{"compound": "Nb4CoPt3Al4", "space_group": "Pm, No. 6", "method": "MACE-MPA-0 (machine-learned potential)", "lowest optical phonon at the zone centre (negative if imaginary) [cm⁻¹]": 70.55}